Task: estimate the rMS-RPBEl result for cubic Mg7TiH16 (Fm-3m).
Answer: mean density of states in a window of roughly ±0.4 eV centred on EF 0.046 states/eV per atom and max. atomic spin moment ms 1.186 μB

Task: estimate the optB88-vdW result for triclinic Hf2Ta3Mo3C8 (P1).
Answer: mean density of states in a window of roughly ±0.4 eV centred on EF 0.309 states/eV per atom

Task: estimate the r²SCAN result for the point defect W_Ti in monoclinic TiNi2ZnAl4 (C2/m) (on 1 of 4 sublattice sites).
Answer: mean density of states in a window of roughly ±0.4 eV centred on EF 0.327 states/eV per atom

Q: What does WC give for La3Cu (Pnma)?
A: The mean density of states in a window of roughly ±0.4 eV centred on EF is 1.330 states/eV per atom.

Q: What does HISS give for skutterudite NdRu4Sb12?
A: The mean density of states in a window of roughly ±0.4 eV centred on EF is 0.356 states/eV per atom, the spin polarization near the Fermi level is 10.25 % and the max. atomic spin moment ms is 3.128 μB.

Task: estimate the r2SCAN+SOC result for the neutral point defect V_Sc in tetragonal CaScSb (P4/nmm) (simulation box of 24 atoms).
Answer: mean density of states in a window of roughly ±0.4 eV centred on EF 0.817 states/eV per atom

Task: estimate the HSE06 result for the neutral point defect V_Ir in rhombohedral RuIrNi2Al4 (R-3m) (simulation box of 32 atoms).
Answer: mean density of states in a window of roughly ±0.4 eV centred on EF 0.298 states/eV per atom

Q: What does r²SCAN give for the neutral point defect Ta_Cu in tetragonal Ta4CuGa (P4/mcc) (simulation box of 24 atoms)?
A: The mean density of states in a window of roughly ±0.4 eV centred on EF is 0.629 states/eV per atom.

Task: estimate the WC result for Y3NiZn2Al3 (P-62m).
Answer: mean density of states in a window of roughly ±0.4 eV centred on EF 0.660 states/eV per atom

Task: estimate the r2SCAN+rVV10 result for the point defect S_Te (3-fold site) in rhombohedral In3Te4 (R-3m) (on 1 of 16 sublattice sites).
Answer: mean density of states in a window of roughly ±0.4 eV centred on EF 0.223 states/eV per atom

Task: estimate the PBEsol result for the point defect Ru_Rh in cubic V7Rh (Im-3m) (on 1 of 4 sublattice sites).
Answer: mean density of states in a window of roughly ±0.4 eV centred on EF 1.231 states/eV per atom

Task: estimate the HSE06 result for the neutral point defect Au_Ag in tetragonal AuAg2Sn (P4/mmm) (simulation box of 32 atoms).
Answer: mean density of states in a window of roughly ±0.4 eV centred on EF 0.258 states/eV per atom

Task: estimate the r2SCAN+D3(BJ) result for monoclinic PdNb2S6 (C2/m).
Answer: mean density of states in a window of roughly ±0.4 eV centred on EF 0.130 states/eV per atom

Q: What does HSE06 give for monoclinic Sc3SiSe2 (C2/c)?
A: The mean density of states in a window of roughly ±0.4 eV centred on EF is 0.261 states/eV per atom.

Task: estimate the v2-sregTM result for monoclinic ScZr5N6 (C2/m).
Answer: mean density of states in a window of roughly ±0.4 eV centred on EF 0.289 states/eV per atom

Q: What does LDA give for a neutral Al vacancy in SrMgIn2Al (I-4m2) (25-atom cell)?
A: The mean density of states in a window of roughly ±0.4 eV centred on EF is 0.405 states/eV per atom.